First-principles data

Crystal, Method, Remark, Result
hafnium nitride (100) [Fm-3m]/beryllium oxide (11-20) [P63mc] stack, r²SCAN+rVV10, this method failed a lab check: work of separation, W_sep 2.67 J/m²
P4/mcc TaTe4(100) on P21/c HfO2(11-1), r²SCAN+rVV10, this method failed a lab check: work of separation, W_sep 0.445 J/m²
magnesium bromide (0001) [P-3m1]/silicon disulfide (110) [Ibam] stack, r²SCAN+rVV10, -, W_sep 0.122 J/m²; shortest nearest-neighbor distance across the interface 3.39 Å; interfacial dipole energy -0.0386 eV
aluminum(111) [Fm-3m]/niobium monoboride (111) [Cmcm] stack, r²SCAN+rVV10, -, W_sep 3.28 J/m²; shortest nearest-neighbor distance across the interface 2.20 Å; Φ(Al) − Φ(NbB) -0.0942 eV
"Fm-3m TiN(100) on C2/m Ni3Sn4(001), fit 2", r²SCAN+rVV10, -, W_sep 1.56 J/m²; shortest nearest-neighbor distance across the interface 1.99 Å; Φ(TiN) − Φ(Ni3Sn4) -1.69 eV
chromium(100) [Im-3m]/titanium nitride (100) [Fm-3m] stack, r²SCAN+rVV10, -, W_sep 3.90 J/m²; shortest nearest-neighbor distance across the interface 1.96 Å; Φ(Cr) − Φ(TiN) 1.03 eV
ruthenium dioxide (100) [P42/mnm]/zinc sulfide (110) [F-43m] stack, r²SCAN+rVV10, this method failed a lab check: work of separation, W_sep 0.621 J/m²
"boron nitride (0001) [P63/mmc]/silicon nitride (0001) [P63/m] stack, coincidence cell 2", r²SCAN+rVV10, -, W_sep 0.418 J/m²; shortest nearest-neighbor distance across the interface 1.67 Å; interfacial dipole energy 0.154 eV
calcium telluride (100) [Fm-3m]/ruthenium ditelluride (100) [Pa-3] stack, r²SCAN+rVV10, -, W_sep 0.691 J/m²; shortest nearest-neighbor distance across the interface 3.06 Å; interfacial dipole energy -0.817 eV
Fm-3m SrF2(111) on I4/m Ga2Te5(100), r²SCAN+rVV10, -, W_sep 0.189 J/m²; shortest nearest-neighbor distance across the interface 3.25 Å; interfacial dipole energy 0.139 eV
magnesium(0001) [P63/mmc]/lutetium(0001) [P63/mmc] stack, r²SCAN+rVV10, -, W_sep 2.00 J/m²; shortest nearest-neighbor distance across the interface 3.06 Å; Φ(Mg) − Φ(Lu) 0.310 eV
LaZn5(10-10) [P6/mmm]/magnesium oxide (100) [Fm-3m] stack, r²SCAN+rVV10, this method failed a lab check: work of separation, W_sep 0.792 J/m²
calcium fluoride (110) [Fm-3m]/Ba2OTe(001) [P4/nmm] stack, r²SCAN+rVV10, -, W_sep 0.366 J/m²; shortest nearest-neighbor distance across the interface 2.80 Å; interfacial dipole energy -0.544 eV
P-6m2 NbN(10-10) on Fm-3m SrO(100), r²SCAN+rVV10, this method failed a lab check: work of separation, W_sep 0.606 J/m²
"silicon(110) [Fd-3m]/RbLaO2(10-14) [R-3m] stack, coincidence cell 2", r²SCAN+rVV10, -, W_sep 0.844 J/m²; shortest nearest-neighbor distance across the interface 1.64 Å; interfacial dipole energy 2.45 eV
boron nitride (0001) [P63/mmc]/gallium oxide (100) [C2/m] stack, r²SCAN+rVV10, -, W_sep 0.389 J/m²; shortest nearest-neighbor distance across the interface 2.99 Å; interfacial dipole energy -0.283 eV